First-principles data

| Formula | Space group | Case | Functional | Result |
|---|---|---|---|---|
| ordered Mg0.25Hg0.75S | P3m1 | - | DFT (LDA) | bulk modulus B 65 GPa |
| CrFe6Mo2Si3 | Immm | - | optPBE-vdW | density of states within about 0.4 eV of the Fermi energy 0.896 states/eV per atom; spin polarization around the Fermi energy 70.17 %; max. atomic spin moment ms 1.594 Bohr magnetons |
| ordered Mg0.75Zn0.25Te | P-43m | +3% isotropic strain within the (111) plane | PET-OMAD-S (machine-learned potential) | atomic volume 33.1 Å3/atom |
| LaNaPbSeTe2 | Cmcm | - | DFT (LDA) | harmonic mean of the directional hole effective masses 0.513 m_0 |
| AsPdSb | Pmn21 | biaxially strained by +1.6% in the (001) plane, cell otherwise fixed | DFT (r2SCAN) | density of states within about 0.2 eV of the Fermi energy 0.376 states/eV per atom; strain energy per atom 7.759 meV per atom; average in-plane stress (tensile positive) 3.518 GPa |
| AlBiO4 | Cmmm | - | DFT (r2SCAN) | atomic volume 11.2 Å3/atom |
| AgScSe2 | C2/m | - | hybrid DFT (HSE06) | formation enthalpy -1.29 eV/atom |
| ordered Ta0.75Nb0.25CoGe | P-43m | - | DFT-PBEsol | formation enthalpy -0.56 eV/atom |
| AgSbSe3 | Cmcm | - | DFT (r2SCAN) | softest optical mode frequency at q = 0 (negative if unstable) -53.66 cm-1 |
| ordered RhIn0.2Al0.8 | P4/mmm | - | TM | atomic volume 13.8 Å3/atom |
| ordered Mg0.6Zn0.4Te | I-4m2 | +2.25% uniaxial deformation along [001] | AM05 | orientationally averaged electronic relative permittivity εr,∞ 6.740; static refractive index n(0) averaged over directions 2.596; optical birefringence (extraordinary minus ordinary) -0.043 |
| BiO6SbZn2 | R-3 | - | hybrid DFT (HSE06) | ρ_calc 7.070 g cm⁻³; average nearest-neighbor distance ⟨dNN⟩ 2.020 Å; cell parameter a 5.320 Å; lattice parameter c 16.03 Å; average distance from the Zn site to its 6 nearest neighbors 2.183 Å |